Computed values

hydroxylated (-111) surface of monoclinic ZrO2, bearing 4.5 bridging OH groups per square nanometre, reaction O-H* + SiH2Cl2 → O-SiH2Cl* + HCl (first ligand exchange), in-plane supercell area 1.33 nm² by RPBE//r2SCAN+rVV10 (remark: r2SCAN+rVV10 missed its lab check on barriers; a higher saddle may lie on the way; the saddle covers only part of the step) -> energy barrier measured from the adsorbed state 0.26 eV, saddle-point energy relative to the separated reactants -0.06 eV, overall activation energy, largest rise from any state to a later one, with desorption included 0.84 eV
non-crystalline In–Ga–Zn oxide with [In]:[Ga]:[Zn] = 1:1:4, O atom (bonded to 1 In, 1 Ga and 1 Zn; 3.29 Å from the defect) at an O vacancy (charge 0; the missing O was bonded to 3 Zn; nearest metals Zn at 1.6 Å, Zn at 1.7 Å, Zn at 2.1 Å, Zn at 3.0 Å and Zn at 3.0 Å) by HSE06 on r2SCAN geometries (remark: such values missed their lab check; a learned potential made the glass) -> C_Q(¹⁷O) 4.88 MHz